Crystal & Symmetry & Case & Method & Remark & E_surf [J m⁻²] \\
\hline
(112̄0) Ga₂AlNP₂ surface & P3m1 & 5.5 Å slab & PBE+D3(BJ) & doubtful: it includes the strain energy of another functional's geometry & 0.98 \\
(112̄0) Ga₂GeTe surface & R3m & 8.3 Å slab & MACE-MPA-0 (machine-learned potential) & - & 0.43 \\
(1 0 0) ThCu₂Si₂ surface & I4/mmm & 6.1 Å slab & GGA-PBEsol & - & 1.85 \\
TiBi2AlO6 & R-3 & (11-20) surface, 8.3 Å film & MACE-MPA-0 (machine-learned potential) & - & 0.53 \\
(1 1 0) CoPt₂Ni surface & Pmmm & 4.4 Å slab & r²SCAN & doubtful: it includes the strain energy of another functional's geometry & 1.85 \\
(0 0 1) MnP-type nickel monosilicide surface & - & 8.5 Å slab & PET-OMat-S (machine-learned potential) & - & 1.81 \\
(1 0 0) NiZnAl₂ surface & P2₁/m & 12.4 Å slab & BLYP & doubtful: it includes the strain energy of another functional's geometry & 0.80 \\
(1 1 1) CaCd₃ surface & Pm3̄m & 10.5 Å slab & r²SCAN & doubtful: it includes the strain energy of another functional's geometry & 0.53 \\